First-principles data

crystal	system	theory	remark	transition-state energy referenced to the vapour-phase reactant [eV]
reaction Ir(CH2CHCHCH2)(Cp)* → Ir(cyclo[CCHCHCHCH])(CH2CHCHCH2)* + H* on Ir(111) precovered with 5.6 NH per nm²	1.61 nm² surface supercell	rev-vdW-DF2	this method missed its lab check on clean surfaces' barriers; the layer has a lower arrangement that the search missed; counts from the reactant's rearranged layer; the top may be too high, as its layer is in a higher form than the reactant's; the search may have missed a lower arrangement of the layer; any barrier to entering the layer is left out	-0.22
H<sub>2</sub>* → 2H* step on Rh(211) precovered with hexafluoroacetylacetonate (hfac) at 2.2 per nm²	1.78 nm² cell, hfac: hexafluoroacetylacetonate	r2SCAN+rVV10//rev-vdW-DF2	the same calculation in rev-vdW-DF2 missed its lab check on clean surfaces' barriers; the search may have missed a lower arrangement of the layer; any barrier to entering the layer is left out; the slab's lower magnetic state isn't used	-0.49
dissociation step H<sub>2</sub>(a) → 2 H(a) over Ru(0001) with an adlayer of 3.9 C<sub>2</sub>H<sub>5</sub> per nm²	1.02 nm² surface supercell	rev-vdW-DF2	this method missed its lab check on clean surfaces' barriers; any barrier to entering the layer is left out	-0.24
fragmentation of adsorbed SiH<sub>2</sub>Cl<sub>2</sub> into adsorbed SiH<sub>2</sub>Cl and one chlorine adatom on the Si-terminated (111) face of C54 TiSi<sub>2</sub> precovered with fluorine at an areal density of 15.4 atoms/nm²	1.36 nm² surface supercell	r2SCAN+rVV10//rev-vdW-DF2	the same calculation in rev-vdW-DF2 missed its lab check on clean surfaces' barriers; the layer has a lower arrangement that the search missed; the surface itself rearranges; counts from the reactant's rearranged layer; may include a further rebuilding of the surface	1.22
CH<sub>3</sub>CH<sub>2</sub>I* → CH<sub>3</sub>CHI* + H* on Mo(110) precovered with 1.7 C<sub>6</sub>H<sub>6</sub>/nm²	1.75 nm² surface supercell	rev-vdW-DF2	this method missed its lab check on clean surfaces' barriers; any barrier to entering the layer is left out; only an estimate, as no saddle converged; a reactant or product has no intact minimum; further bonds break past the saddle	-1.10
SiH<sub>2</sub>I<sub>2</sub>(ads) → SiH<sub>2</sub>I(ads) + I(ads) on Me-amd-precovered (3.2 nm⁻²) Co/Si-terminated CoSi(100)	1.56 nm² cell, Me-amd: N,N'-dimethylacetamidinate	RPBE//rev-vdW-DF2	the layer has a lower arrangement that the search missed; the saddle has no imaginary mode on a rigid slab; any barrier to entering the layer is left out; the saddle is mainly another motion than the bond's breaking	1.84
decomposition of Al(C2H5)2(Cp)* into Al(C<sub>2</sub>H<sub>5</sub>)<sub>2</sub>* and (Cp)* on Al/Ru-terminated RuAl(110)	-	r2SCAN+rVV10//rev-vdW-DF2	the same calculation in rev-vdW-DF2 missed its lab check; the slab's lower magnetic state isn't used	-3.31
reaction Ni(iPr-amd)2* → Ni(iPr-amd)* + iPr-amd* on Ni/Si-terminated NiSi(111) precovered with 3.9 CH3 per nm²	1.54 nm² cell, iPr-amd: N,N'-diisopropylacetamidinate	r2SCAN+rVV10//rev-vdW-DF2	the same calculation in rev-vdW-DF2 missed its lab check on clean surfaces' barriers; the surface itself rearranges; the layer rearranges into a higher form than its reference, and a lower one may exist; a lower path may have been missed; any barrier to entering the layer is left out	-0.96